bare Ru(0001), band of the skeletal bend at CH bonded to two C and N (mixed with the skeletal bend at N bonded to two C and Ru; rock of CH3 bonded to C; the 3rd highest in wavenumber of 3 such; one mode per cell) at the reacting site after the step SiH3(NiPr2) → SiH3* + NiPr2*, 1.0 nm² cell | r2SCAN+rVV10 (remark: not checked against measurements; the product may have lower forms) | IR intensity per cell with the field normal to the surface 0.0 km/mol
CuPd (Pm-3m), cleavage on the (111) plane, cut between atomic planes 0.86 Å apart, with Cu outermost on one side and Pd on the other | RPBE on rescaled r2SCAN geometries (remark: not checked against measurements) | relaxed work of separation W_sep in the 1×1 surface cell (both surfaces combined) 2.80 J m⁻² | sum of the unrelaxed surface energies of the two cleavage faces (γ_1 + γ_2) 2.92 J m⁻² | σ_max of the rigid traction–separation curve (estimated at the r²SCAN peak position) 18.4 GPa
SiH3 adsorbed on Si-terminated Mo3Si(110) precovered with 17.7 F per nm², 1.35 nm² cell | rev-vdW-DF2 (remark: the surface itself rearranges; the layer rearranges into a higher form than its reference, and a lower one may exist) | Bader net charge Q_ads 0.35 e | Δφ on adsorption -0.38 eV | highest harmonic wavenumber of the adsorbate 2213 cm^-1
OH on the Al/Rh-terminated (110) surface of RhAl at an initial Al(CH3) coverage of 5.9 nm⁻², 1.01 nm² surface supercell | r2SCAN+rVV10//rev-vdW-DF2 (remark: the same calculation in rev-vdW-DF2 missed its lab check on clean surfaces; the surface itself rearranges) | reaction energy of formation from gaseous H2O and gaseous H2 -0.57 eV | weakening of adsorption relative to the clean surface (positive if weaker) 0.18 eV